First-principles data

NbReSi (Ima2) by r2SCAN → calculated density 11.36 g/cc, energy above the convex hull of competing phases -74 meV atom⁻¹, cohesive energy E<sub>c</sub> 6.79 eV/atom, density of states at the Fermi level 0.43 per eV per atom
wurtzite-stannite Cu<sub>2</sub>CdGeS<sub>4</sub> (Pmn2<sub>1</sub>) by r2SCAN → calculated density 4.62 g/cc, energy above the convex hull of competing phases -4 meV atom⁻¹, cohesive energy E<sub>c</sub> 3.59 eV/atom; vs experimental value: density 4.6 g/cm³ (orthorhombic, from X-ray cell)
RbBe<sub>2</sub>(BO<sub>3</sub>)F<sub>2</sub> (R32) by r²SCAN+rVV10 → calculated density 3.05 g/cc, energy above the convex hull of competing phases -27 meV atom⁻¹, cohesive energy E<sub>c</sub> 5.88 eV/atom
Mg2SiO4 (Fd-3m) by r2SCAN → calculated density 3.57 g/cc, energy above the convex hull of competing phases 55 meV atom⁻¹, cohesive energy E<sub>c</sub> 5.80 eV/atom; vs experimental value: density 3.559 g/cm³ (ringwoodite (γ), single crystal)
Li4SnSe4 (Pnma) by r²SCAN+rVV10 → calculated density 3.78 g/cc, energy above the convex hull of competing phases -2 meV atom⁻¹, cohesive energy E<sub>c</sub> 3.41 eV/atom; vs experimental value: density 3.791 g/cm³ (orthorhombic, single crystal, calculated from X-ray cell)
BaBiSb (P2<sub>1</sub>/m) by r2SCAN → calculated density 6.95 g/cc, energy above the convex hull of competing phases -1 meV atom⁻¹, cohesive energy E<sub>c</sub> 3.14 eV/atom, density of states at the Fermi level 0.13 per eV per atom
Suzuki-type Na<sub>6</sub>CdCl<sub>8</sub> by r2SCAN → calculated density 2.51 g/cc, energy above the convex hull of competing phases -6 meV atom⁻¹, cohesive energy E<sub>c</sub> 3.15 eV/atom
HfZr<sub>4</sub>N<sub>4</sub> (C2/m) by r2SCAN → calculated density 8.29 g/cc, energy above the convex hull of competing phases 28 meV atom⁻¹, cohesive energy E<sub>c</sub> 7.11 eV/atom, density of states at the Fermi level 0.40 per eV per atom
thortveitite-type Mg<sub>2</sub>As<sub>2</sub>O<sub>7</sub> by r2SCAN → calculated density 3.97 g/cc, energy above the convex hull of competing phases -3 meV atom⁻¹, cohesive energy E<sub>c</sub> 4.69 eV/atom; vs experimental value: density 4.004 g/cm³ (thortveitite type, X-ray density)
Hf<sub>6</sub>PtAl<sub>2</sub> (P-62m) by r2SCAN → calculated density 12.09 g/cc, energy above the convex hull of competing phases -7 meV atom⁻¹, cohesive energy E<sub>c</sub> 6.19 eV/atom, density of states at the Fermi level 0.70 per eV per atom
Li<sub>2</sub>CuIn (F-43m) by r2SCAN → calculated density 5.15 g/cc, energy above the convex hull of competing phases 31 meV atom⁻¹, cohesive energy E<sub>c</sub> 2.60 eV/atom, density of states at the Fermi level 0.31 per eV per atom
Ga4V2O9 (P-3c1) by r2SCAN → calculated density 5.91 g/cc, energy above the convex hull of competing phases 47 meV atom⁻¹, cohesive energy E<sub>c</sub> 5.31 eV/atom
Sr<sub>8</sub>Bi<sub>5</sub>I (I-4) by r²SCAN+rVV10 → calculated density 5.98 g/cc, energy above the convex hull of competing phases -31 meV atom⁻¹, cohesive energy E<sub>c</sub> 3.38 eV/atom
AgCd<sub>2</sub>InS<sub>4</sub> (Pmn2<sub>1</sub>) by r²SCAN+rVV10 → calculated density 4.85 g/cc, energy above the convex hull of competing phases 4 meV atom⁻¹, cohesive energy E<sub>c</sub> 3.27 eV/atom
CdGaSbTe (R3m) by r2SCAN → calculated density 5.62 g/cc, energy above the convex hull of competing phases 44 meV atom⁻¹, cohesive energy E<sub>c</sub> 2.54 eV/atom
Li<sub>8</sub>Fe<sub>4</sub>O<sub>11</sub> (P1) by r²SCAN+U+rVV10 → calculated density 3.62 g/cc, energy above the convex hull of competing phases 33 meV atom⁻¹